phonons alone in PBEsol, at 300 K run on Ti4MoN4 in I4/m finished: electron mean free path λ (300 K) = 6.3 nm
phonons alone in PBEsol, at 300 K run on Sc3HfN4 in Cmmm finished: electron mean free path λ (300 K) = 17.5 nm
phonons alone in PBEsol, at 300 K run on Zr₅N₆ in C2/m finished: electron mean free path λ (300 K) = 4.8 nm
phonons alone in r²SCAN, at 300 K run on Sc₂BiO in P4/nmm finished: electron mean free path λ (300 K) = 4.9 nm
the Boltzmann equation for a metal (on r²SCAN's electron-phonon coupling, with PBEsol's spin-orbit correction) run on MgAuIn in F4̄3m finished: electron mean free path λ (300 K) = 16.5 nm, phonon-limited electrical resistivity at 300 K (r2SCAN, including any spin-orbit correction) = 6.47 μΩ-cm, electrical resistivity of a square nanowire 8 nm wide at 300 K (r2SCAN, with any SOC correction) = 18.1 μΩ-cm, Drude relaxation time at 300 K (r2SCAN, with any spin-orbit correction) = 13.7 fs, ρ_max/ρ_min over directions (r2SCAN, SOC-corrected where applicable) = 1.00, r2SCAN electron-phonon resistivity at 300 K in the lowest-resistivity direction, including any SOC correction = 6.47 μΩ-cm
phonons alone in r²SCAN, at 300 K run on CaLaCu₄ in Immm finished: electron mean free path λ (300 K) = 5.7 nm, phonon-limited electrical resistivity at 300 K (r2SCAN, including any spin-orbit correction) = 26.54 μΩ-cm
phonons alone in PBEsol, at 300 K run on YRhAl in Pnma finished: electron mean free path λ (300 K) = 4.4 nm
phonons alone in PBEsol, at 300 K run on BaPdGe in P2₁3 finished: electron mean free path λ (300 K) = 9.8 nm
phonons alone in r²SCAN, at 300 K run on ZrNb3C4 in R-3m finished: electron mean free path λ (300 K) = 3.4 nm, electron-phonon resistivity ρ_e-ph at T = 300 K = 35.01 μΩ-cm
phonons alone in r²SCAN, at 300 K run on CaMgPd in Pnma finished: electron mean free path λ (300 K) = 17.5 nm, phonon-limited electrical resistivity at 300 K (r2SCAN, including any spin-orbit correction) = 9.81 μΩ-cm
phonons alone in r²SCAN, at 300 K run on YSi₃ in I4/mmm finished: electron mean free path λ (300 K) = 5.1 nm, electron-phonon resistivity ρ_e-ph at T = 300 K = 39.63 μΩ-cm
phonons alone in r²SCAN, at 300 K run on monoclinic Nb6C5 in C2/m finished: electron mean free path λ (300 K) = 5.6 nm, electron-phonon resistivity ρ_e-ph at T = 300 K = 34.55 μΩ-cm
phonons alone in r²SCAN, at 300 K run on Ti₃Nb₂C₄ in C2/m finished: electron mean free path λ (300 K) = 7.3 nm, electron-phonon resistivity ρ_e-ph at T = 300 K = 29.95 μΩ-cm
phonons alone in r²SCAN, at 300 K run on MgRh6GeAs3 in P-6m2 finished: electron mean free path λ (300 K) = 3.5 nm, electron-phonon resistivity ρ_e-ph at T = 300 K = 64.98 μΩ-cm
phonons alone in PBEsol, at 300 K run on Ti4C3N in R-3m finished: electron mean free path λ (300 K) = 12.9 nm
phonons alone in PBEsol, at 300 K run on DyCd₂ in P6/mmm finished: electron mean free path λ (300 K) = 5.5 nm
the Boltzmann equation for a metal (on r²SCAN's electron-phonon coupling, with PBEsol's spin-orbit correction) run on Hf₂ZnN in Cmcm finished: electron mean free path λ (300 K) = 3.6 nm, electron-phonon resistivity ρ_e-ph at T = 300 K = 65.40 μΩ-cm, electrical resistivity of a square nanowire 8 nm wide at 300 K (r2SCAN, with any SOC correction) = 50.2 μΩ-cm, Drude relaxation time at 300 K (r2SCAN, with any spin-orbit correction) = 6.6 fs, ρ_max/ρ_min over directions (r2SCAN, SOC-corrected where applicable) = 2.26, r2SCAN electron-phonon resistivity at 300 K in the lowest-resistivity direction, including any SOC correction = 42.13 μΩ-cm
phonons alone in PBEsol, at 300 K run on Zr3Ge2 in P4/mbm finished: electron mean free path λ (300 K) = 4.5 nm
phonons alone in PBEsol, at 300 K run on Mg16InAl12 in I-43m finished: electron mean free path λ (300 K) = 13.4 nm
phonons alone in PBEsol, at 300 K run on Sc₃InO in Pm3̄m finished: electron mean free path λ (300 K) = 5.9 nm
phonons alone in PBEsol, at 300 K run on SrCoSi in P4/nmm finished: electron mean free path λ (300 K) = 11.0 nm
phonons alone in PBEsol, at 300 K run on AsTe in Fm-3m finished: electron mean free path λ (300 K) = 6.3 nm
phonons alone in PBEsol, at 300 K run on CaZnSi in P63/mmc finished: electron mean free path λ (300 K) = 14.7 nm
phonons alone in r²SCAN, at 300 K run on Ru6Al5As in Immm finished: electron mean free path λ (300 K) = 10.0 nm, electron-phonon resistivity ρ_e-ph at T = 300 K = 10.34 μΩ-cm